DFT results

MgInAl (1 0 0) (P4/nmm) (10.8-Å-thick slab) was studied in HSE, where its calculated Eg equals 0.00 eV.
1T-niobium disulfide was studied in rev-vdW-DF2, where its DOS within ~0.4 eV of EF equals 0.533 states/eV per atom.
Within GGA-PBEsol, a Sb(Sc) center (8-fold site) in Sc5Ge3 (P6_3/mcm) (substitution level 1/20) is found to have a DOS within ~0.4 eV of EF of 0.681 states/eV per atom.
Nb3SiN (1 1 0) (Cmcm) (9.4-Å-thick slab) was studied in GGA-PBEsol, where its electron work function equals 3.81 eV.
Within r2SCAN+rVV10, a neutral O(i) center in WMo2SnS8 (P3m1) (pure-element reservoirs, 36-atom supercell) is found to have a defect formation energy of -0.42 eV.
Ag5CuAu (P2/m) was studied in PET-OMat-S (machine-learned potential), where its vt (polycrystal) equals 1.447 km s⁻¹ and its Debye temperature from elastic wave velocities equals 189.4 K.
A Mg(Si) center in L21 MnFe2Si (substitution level 1/8) was studied in r²SCAN (remark: doubtful), where its unit-cell parameter a equals 5.586 Å, its average distance from the impurity site to the 8 nearest atoms equals 2.532 Å and its relative change in volume per atom equals 2.084 %.
An In(Al) center in aluminum nitride (P4_2/mnm) (substitution level 1/32) was studied in r2SCAN+rVV10, where its energy of substitution equals 3.65 eV.